Hf₂TiRuN₄ (hafnium titanium ruthenium nitride) (P2/m, no. 10); DFT (r2SCAN); DOS near EF (about ±0.2 eV) 0.663 states/eV per atom
YAl₂S₃ (yttrium aluminum sulfide) (P3̄m1, no. 164); WC; DOS near EF (about ±0.2 eV) 0.364 states/eV per atom
ScInSb₂S₆ (R3m, no. 160), -1.5% biaxial strain in the (0001) plane; DFT (r2SCAN); computed E_gap 0.65 eV
ordered Sc₀.₂₅Al₀.₇₅N (Amm2, no. 38), -2.4% uniaxial strain along [010]; SOGGA; computed E_gap 2.71 eV